First-principles data

| Compound | Space group | Case | Method | Remark | Result |
|---|---|---|---|---|---|
| Ga6P5As | C222 | - | PET-OMat-S (machine-learned potential) | - | mean atomic volume 21.3 Å3/atom |
| Si3Ge3N8 | Pm | +2.25% biaxial strain in the (010) plane, other dimensions held | AM05 | - | calculated bandgap energy 2.68 eV |
| InGaSeTe | - | sheet | PBEsol | doubtful | conduction band minimum below the vacuum level 4.50 eV |
| Ga3AlS6 | R3 | - | PBEsol | - | bulk elastic modulus 97 GPa |
| Ba8As4OH2 | I4/mmm | - | MACE-MPA-0 (machine-learned potential) | - | polycrystalline shear modulus in the Voigt-Reuss-Hill approximation 16.47 GPa; Young's modulus (Voigt–Reuss–Hill average) 42.59 GPa; elastic constant C11 57.74 GPa; elastic constant C12 28.14 GPa; elastic constant C13 16.26 GPa; elastic constant C33 72.58 GPa |
| tetragonal CdCoO3 | P4/mmm | initialized in the P4/mmm phase | LAK | - | net magnetization 0.50 μ_B/atom |
| In2Ga3NAs4 | R3m | - | PBEsol | - | mean atomic volume 22.5 Å3/atom |
| hexagonal MgY2S4 | P-6m2 | - | PET-OMat-S (machine-learned potential) | - | mean atomic volume 28.3 Å3/atom |